DFT results

Q: What does r²SCAN give for a neutral missing K atom (VK) in KAlO$_2$ (space group I$\bar{4}$2d, #122)?
A: The E$_{vac}$ (least electronegative species) is 4.00 eV and the total magnetic moment difference (cell with one vacancy minus perfect cell) is 0.00 μB.

Q: What does r2SCAN+U give for LaGdCoAlO6 (space group Pm) (remark: the magnetic order is undecided)?
A: The largest atom-resolved magnetic moment is 6.88 μB, the saturation magnetic polarisation J$_s$ is 0.76 T and the energy advantage of parallel spin alignment over the best alternative arrangement is 0.0 meV per magnetic atom.

Task: estimate the r²SCAN result for Lu$_2$Fe$_3$Co (space group Pmna, #53).
Answer: largest atom-resolved magnetic moment 2.60 μB, saturation magnetic polarisation J$_s$ 0.88 T, spin polarization ratio at the Fermi energy (absolute value) 1 % and energy advantage of parallel spin alignment over the best alternative arrangement 150 meV per magnetic atom

Task: estimate the r2SCAN+U result for LiFeSi$_2$O$_6$ (space group P2$_1$, #4).
Answer: formation enthalpy -2.55 eV per atom

Task: estimate the PBE result for NbNiB$_2$ (space group Pnma, #62).
Answer: ρ 7.42 g/cm³, energy above the convex hull of competing phases -44 meV per atom, cohesive energy 6.70 eV per atom and D(E$_F$) 0.26 per eV per atom

Task: estimate the r2SCAN+rVV10 result for LiScTe$_2$ (space group R$\bar{3}$m, #166).
Answer: ρ 4.95 g/cm³, energy above the convex hull of competing phases 16 meV per atom and cohesive energy 4.09 eV per atom

Task: estimate the r2SCAN+D4 result for S$_2$I$_6$O$_7$Cl$_4$ (space group P1, #1).
Answer: magnetization M 0.00 Bohr magnetons per atom

Task: estimate the r2SCAN+U result for CrAsO$_3$ (space group P6$_3$mc, #186).
Answer: mean atomic volume 13.1 Å3/atom

Q: What does r²SCAN give for Sm4Mg13Ni4Cd3 (space group P2/m)?
A: The mean atomic volume is 21.4 Å3/atom.

Q: What does HSE06 give for YZn3N3 (space group P63/mmc)?
A: The magnetization M is 0.00 Bohr magnetons per atom.

Task: estimate the r²SCAN result for CsK$_4$I$_5$ (space group Pmma, #51).
Answer: calculated VBM–CBM gap 4.14 eV

Task: estimate the r2SCAN+rVV10 result for InTiCl$_3$ (space group Pnma, #62).
Answer: ρ 3.60 g/cm³, energy above the convex hull of competing phases 80 meV per atom and cohesive energy 3.81 eV per atom